Computed values

Calculations on gaseous SnH(NH2)⁺ (doublet, cation of: amidohydridotin) with ωB97X-D3(BJ) yield a distance from central Sn to ligand H of 1.726 Å, a distance between Sn and N of 1.932 Å and a H–Sn–N angle of 116 degrees.
With ωB97X-D3(BJ), we obtain for gaseous SnH(OMe)3 (name: hydridotrimethoxotin) a distance from central Sn to ligand H of 1.687 Å, a distance from the Sn centre to the nearest ligand O atom of 1.940 Å, a longest Sn–O distance from the central atom to a ligand of 1.953 Å, a minimum H-Sn-O angle of 109 degrees, a largest ∠H–Sn–O of 117 degrees and an O-Sn-O bond angle (min.) of 103 degrees.
With ωB97X-D3(BJ), we obtain for gaseous SnH3 (name: tin trihydride) a distance from central Sn to ligand H of 1.709 Å, a H-Sn-H bond angle (min.) of 109 degrees and a maximum H-Sn-H angle of 110 degrees.